DFT results

## gas-phase abstraction pathway from SiH₃I + H to SiH₃ + HI
ωB97M-V//ωB97X-D3(BJ) results
remark: this method missed its lab check on activation energies
ΔH‡ (298 K, doublet path, vs. separated reactants): 28.6 kJ mol⁻¹

## gas-phase reaction ZnEt2 + HF → ZnEtF + C2H6
ωB97M-V//PBE0-D3(BJ) results
remark: not checked against measurements; the barrier from the reactants' complex may be much higher
enthalpy of activation at 298 K (one step, relative to separated reactants): 30.1 kJ mol⁻¹
single-step Gibbs energy of the transition state relative to separated reactants at 298 K and 1 bar: 71 kJ mol⁻¹
single-step Gibbs energy of the transition state relative to separated reactants at 500 K and 1 bar: 99 kJ mol⁻¹
single-step Gibbs energy of the transition state relative to separated reactants at 700 K and 1 bar: 128 kJ mol⁻¹

## gas-phase reaction between Zn(C₂H₅)₂ and OH yielding Zn(C₂H₄)(C₂H₅) and H₂O by abstraction
ωB97M-V//ωB97X-D3(BJ) results
remark: this method missed its lab check on activation energies
ΔH‡ (298 K, doublet path, vs. separated reactants): -92.1 kJ mol⁻¹

## gas-phase reaction between BCl₃ and CH₃ yielding BCl₂ and CH₃Cl by abstraction
CCSD(T)//ωB97X-D3(BJ) results
remark: the same calculation in ωB97M-V missed its lab check on activation energies
ΔH‡ (298 K, doublet path, vs. separated reactants): 150.8 kJ mol⁻¹

## gas-phase abstraction Co(tmeda)Cl2 + H → Co(CH3N(CH2)CH2CH2N(CH3)CH3)Cl2 + H2, tmeda: tetramethylethylenediamine
PW6B95-D3(BJ)//ωB97X-D3(BJ) results
remark: the same calculation in ωB97M-V missed its lab check on activation energies; spin-contaminated
298 K activation enthalpy for the triplet channel measured from the separated-reactant asymptote: 48.4 kJ mol⁻¹

## gas-phase reaction InCl2(NHEt) → InHCl2 + HN=CHMe
PBE0-D3(BJ) results
remark: not checked against measurements
ΔH‡ (298 K), one step: 142.7 kJ mol⁻¹
one-step entropy change on activation at 298 K and 1 bar: -12 J/(mol K)

## gas-phase reaction Si(NMe2)4 + HF → SiF(NMe2)3 + HNMe2
ωB97M(2)//PBE0-D3(BJ) results
remark: not checked against measurements; the barrier from the reactants' complex may be much higher
enthalpy of activation at 298 K (one step, relative to separated reactants): 30.5 kJ mol⁻¹

## gas-phase reaction Ru(chd)(CO)2 + Si(NH2)(OSiH3)3 → RuH(NHSi(OSiH3)3)(chd)(CO)2, second reactant: a molecular model of an amino group on oxide; surface modeled: silicon oxynitride; chd: 1,3-cyclohexadiene
PBE0-D3(BJ)//ωB97X-D3(BJ) results
remark: not checked against measurements
ΔH‡(298 K) relative to separated reactants on the singlet surface: 60.5 kJ mol⁻¹